Simulation summary

[r2SCAN+rVV10, from the elastic constants] GeHgTe4Tl2 in I-42m: polycrystalline longitudinal sound velocity = 2.39 km/s, shear-wave speed in the polycrystal = 1.28 km/s, elastic Debye temperature = 134 K